Formula; Space group; Method; Calculated E_g^dir [eV]; Calculated energy gap including spin-orbit interaction [eV]
KBiIn2Cl6; R3; r²SCAN+rVV10; 2.96; 2.37
Pb2SnS4; Cmmm; r²SCAN+rVV10; 0.38; 0.08